Computed values

When Pd$_{2}$CuAg (P4/mmm) is calculated with r²SCAN+rVV10, the density is 11.07 g/cm^3, the E$_{hull}$ (compound itself excluded from the hull) is 14 meV atom⁻¹, the cohesive energy per atom is 4.13 eV/atom and the DOS(E$_{F}$) is 0.46 per eV per atom.
We ran PBEsol on niobium arsenide (Pmmn) and found that its density is 8.19 g/cm^3, its E$_{hull}$ (compound itself excluded from the hull) is 26 meV atom⁻¹ and its DOS(E$_{F}$) is 0.24 per eV per atom. In experiments on NbAs (tetragonal, I41md), the density is 7.93 g/cm³.
We ran r2SCAN on AgMnPd$_{14}$S$_{16}$ (C2) and found that its density is 6.33 g/cm^3, its cohesive energy per atom is 3.92 eV/atom and its DOS(E$_{F}$) is 0.172 per eV per atom.
When LaNi$_{3}$ (R$\bar{3}$m) is calculated with r²SCAN+rVV10, the density is 8.83 g/cm^3, the E$_{hull}$ (compound itself excluded from the hull) is 4 meV atom⁻¹, the cohesive energy per atom is 5.00 eV/atom and the DOS(E$_{F}$) is 0.96 per eV per atom.
We ran r2SCAN on Cs$_{2}$SiP$_{2}$ (Ibam) and found that its density is 3.53 g/cm^3, its E$_{hull}$ (compound itself excluded from the hull) is -119 meV atom⁻¹ and its cohesive energy per atom is 3.18 eV/atom.
When rock salt cadmium sulphide is calculated with r2SCAN, the density is 5.92 g/cm^3, the E$_{hull}$ (compound itself excluded from the hull) is 80 meV atom⁻¹ and the cohesive energy per atom is 2.74 eV/atom. Experiment gives CdS (P63mc) a density of 4.84 g/cm³ (300 K) and a cohesive energy of 131.6 kcal/mol.
When NaLi$_{3}$TiO$_{4}$ (I4$_{1}$/a) is calculated with r²SCAN+rVV10, the density is 2.64 g/cm^3, the E$_{hull}$ (compound itself excluded from the hull) is 3 meV atom⁻¹ and the cohesive energy per atom is 5.02 eV/atom.
When Sn2SeS (Cm) is calculated with optB86b-vdW, the density is 5.61 g/cm^3 and the E$_{hull}$ (compound itself excluded from the hull) is 13 meV atom⁻¹.
When ScInSe$_{2}$ (R$\bar{3}$m) is calculated with r²SCAN+rVV10, the density is 5.27 g/cm^3, the E$_{hull}$ (compound itself excluded from the hull) is 36 meV atom⁻¹ and the cohesive energy per atom is 4.43 eV/atom.
When Y$_{2}$Ge$_{3}$Te$_{6}$ (C2/m) is calculated with r²SCAN+rVV10, the density is 5.70 g/cm^3, the E$_{hull}$ (compound itself excluded from the hull) is 81 meV atom⁻¹ and the cohesive energy per atom is 3.97 eV/atom.
We ran LDA on Ta$_{3}$Ir$_{4}$Ga (C2/m) and found that its density is 19.15 g/cm^3, its E$_{hull}$ (compound itself excluded from the hull) is 79 meV atom⁻¹ and its DOS(E$_{F}$) is 0.58 per eV per atom.
We ran r²SCAN+rVV10 on RbMg$_{2}$BiTe (Pnma) and found that its density is 4.50 g/cm^3, its E$_{hull}$ (compound itself excluded from the hull) is 23 meV atom⁻¹ and its cohesive energy per atom is 2.70 eV/atom.